{"formula": "RbGaS2", "sg": "C2/c, #15", "xc": "r2SCAN+rVV10", "distance to the next valence band [eV]": 0.00}
{"formula": "Zn2GaPN4", "sg": "I-4, #82", "xc": "r2SCAN", "distance to the next valence band [eV]": 0.95}
{"formula": "K2YBiTe4", "sg": "P2/m, #10", "xc": "r2SCAN+rVV10", "distance to the next valence band [eV]": 0.00}
{"formula": "FrBiTe2", "sg": "R-3m, #166", "xc": "r2SCAN+rVV10", "distance to the next valence band [eV]": 0.08}
{"formula": "LiAgP2S6", "sg": "C2/c, #15", "xc": "r2SCAN", "distance to the next valence band [eV]": 0.22}
{"formula": "LaPaSe4", "sg": "P4/mmm, #123", "xc": "r2SCAN+rVV10", "distance to the next valence band [eV]": 0.71}
{"formula": "ABW-type LiZnPO4·H2O", "xc": "r2SCAN", "distance to the next valence band [eV]": 0.00}
{"formula": "spinel Y2CdSe4", "xc": "r2SCAN+rVV10", "distance to the next valence band [eV]": 0.00}